Computed values

WAu4 (I4/m); DFT-r2SCAN; density of states within about 0.2 eV of the Fermi level 0.908 states/eV per atom; shear modulus (Hill average) 31.32 GPa; Young's modulus (Hill average) 89.03 GPa; elastic constant C11 229.0 GPa; elastic constant C12 173.8 GPa; elastic constant C13 171.7 GPa
Fe2PtCoNi4 (P4/mmm); HISS; density of states within about 0.2 eV of the Fermi level 0.226 states/eV per atom; spin polarisation near the Fermi level -36.05 %; largest spin moment on one atom 3.599 μB
Co5Si (P-3m1); DFT-r2SCAN; density of states within about 0.2 eV of the Fermi level 0.913 states/eV per atom; spin polarisation near the Fermi level -66.11 %; largest spin moment on one atom 1.998 μB
WRu4NiAl2 (R-3m); DFT (LDA); density of states within about 0.2 eV of the Fermi level 0.707 states/eV per atom
Ti2Fe (I4/mmm), +1.5% biaxial strain in the (110) plane, other dimensions held; DFT-PBEsol; density of states within about 0.2 eV of the Fermi level 1.247 states/eV per atom; mean Fermi velocity 2.361 10⁵ m/s; energy relative to the unstrained cell 5.141 meV/atom; mean in-plane stress, positive in tension 5.053 GPa
NiSi (Pmmn), +3.6% shear strain between [010] and [100]; optB86b-vdW; density of states within about 0.2 eV of the Fermi level 0.295 states/eV per atom; mean Fermi velocity 5.750 10⁵ m/s; energy relative to the unstrained cell 5.667 meV/atom; shear stress 4.331 GPa
SrNiPb3 (I4mm); DFT-PBEsol; density of states within about 0.2 eV of the Fermi level 0.403 states/eV per atom
Hg2CdTe3 (P-3m1); DFT-r2SCAN; density of states within about 0.2 eV of the Fermi level 0.527 states/eV per atom